DFT results

DFT-PBEsol gives diffusion of sulfur in bulk copper (remark: the same calculation in r2SCAN missed its lab check) an activation energy including any defect formation of 1.61 eV.
DFT-PBEsol gives N diffusion along the Σ11 (113)[1-10] symmetric tilt grain boundary in fcc Rh (remark: the same calculation in r2SCAN missed its lab check) an activation energy including any defect formation (along [1-10]) of 1.02 eV, an activation energy including any defect formation (along [33-2]) of 1.10 eV, an activation energy in the easiest direction minus the bulk's of -0.37 eV and an activation energy in the easiest direction minus the bulk's, plus the segregation energy of -0.85 eV.
RPBE predicts that Cu diffusion along the (11-23)[1-100] symmetric tilt grain boundary in hcp Ru (remark: the same calculation in r2SCAN missed its lab check) has an activation energy including any defect formation (along [1-100]) of 1.75 eV, an activation energy including any defect formation (along [11-2-2]) of 2.42 eV, an activation energy in the easiest direction minus the bulk's of -2.68 eV and an activation energy in the easiest direction minus the bulk's, plus the segregation energy of -3.35 eV.
RPBE predicts that transgranular (lattice) diffusion of F in fcc Al (remark: the same calculation in r2SCAN missed its lab check) has an activation energy including any defect formation of 0.71 eV.